crystal & case & functional & remark & result \\
\hline
monoclinic hafnium oxide & Ca$_\text{Hf}$-N$_\text{O}$ associate, charge +1, spin 1, on the O site with 3 Hf at a mean 2.08 Å, about C1 symmetry, nucleus: Hf with 7 O at 2.03 to 2.36 Å, 3.13 Å from the atom with the most spin & r2SCAN on HSE06 geometries & the isotropic part lacks core polarization & isotropic ¹⁷⁷Hf hyperfine coupling a 12.9 MHz; axial ¹⁷⁷Hf hyperfine coupling b (A∥ = a + 2b) 1.66 MHz \\
(101) surface of α-cristobalite SiO$_{2}$ with a single-silanol density of 4.9 nm⁻² & C atom (in C4H12N2P; bonded to 3 H and N; one of 4 alike) of the adsorbed product of the step O-H* + P(NMe2)3 → O-P(NMe2)2* + HNMe2, adsorbate coverage of 0.61 per nm² & r2SCAN on r2SCAN+rVV10 geometries & the product may have lower forms & Bader charge of C (ground state) 0.37 e; Bader charge of C (with the core hole, counting its charge) -0.74 e; adsorbate's gain of Bader electrons with the core hole (which overstates the charge transfer) 0.09; range of the initial-state C 1s shifts over the like atoms (highest less lowest) 0.25 eV \\